Simulation summary

Formula & Space group & System & Theory & Remark & Result \\
\hline
La2MgNiO6 & R-3 & - & r2SCAN+U & - & volume increase of the Li-filled structure relative to the unfilled host 22.9 %; average Li intercalation voltage 1.88 V; energy above competing phases after full Li insertion 126 meV/atom; average binding energy of interstitial Li 1.88 eV \\
WGe$_{63}$ & P$\bar{4}$3m & - & r2SCAN & - & modulus of rigidity 52 GPa; Young's modulus E 126 GPa \\
BiZrO$_{4}$ & P$\bar{1}$ & (01$\bar{1}$) face & r2SCAN+rVV10 & - & specific surface energy 0.92 J m⁻² \\
Zr2Ru5Si3 & Cmc21 & - & r2SCAN & - & particle elongation (Gibbs–Wulff construction) 1.05; Wulff shape flatness 1.04; largest {hkl} Wulff area fraction 17 %; average surface energy of the equilibrium crystal shape 2.31 J m⁻²; 5 nm particle formation energy -0.472 eV per atom; sphericity of the Wulff shape 0.97 \\
stannite-type Cu$_{2}$ZnSnS$_{4}$ & - & (001) face & r2SCAN & on (001), O next to Cu, H to S & DFT-r2SCAN reaction barrier for H$_{2}$O dissociation from the adsorbed molecular precursor 1.88 eV; H$_{2}$O dissociation barrier starting from the gas-phase molecule at the r2SCAN level 1.44 eV; r2SCAN dissociative adsorption energy of H$_{2}$O (adjacent fragments) 1.35 eV; transition-state energy E$_{TS}$ for dissociative adsorption of H$_{2}$O (r²SCAN) 1.443 eV \\
Ruddlesden–Popper SrNd$_{2}$Al$_{2}$O$_{7}$ & - & - & r2SCAN & - & E$_{form}$ -3.51 eV per atom \\
Re$_{2}$N & P6$_{3}$/mmc & - & LDA & - & theoretical density 19.25 g/cc; energy above the lowest-energy combination of other phases 24 meV/atom; density of states at the Fermi level 0.37 per eV per atom \\
CdIn$_{2}$SnP$_{4}$ & I$\bar{4}$2m & - & r2SCAN & - & ionisation energy of a hydrogen-like donor 6.0 meV; effective Bohr radius of a hydrogenic donor 91.5 Å; static dielectric constant for point-charge screening 13.0 \\
cubic AlN & F$\bar{4}$3m & - & G0W0 from r2SCAN & - & calculated E$_{g}$,dir − E$_{g}$ (G0W0, no excitonic effects) 0.95 eV \\
TlCaCl3 & Pnma & - & HSE06 & - & calculated minimum vertical gap between the valence and conduction bands 5.42 eV \\
Zn$_{2}$TeSe & I$\bar{4}$2d & (110) face & r2SCAN & - & ionization potential (IP) 5.68 eV \\
V$_{7}$(PO$_{4}$)$_{6}$ & P$\bar{1}$ & - & r2SCAN+U & - & atomic volume 11.2 Å^3/atom \\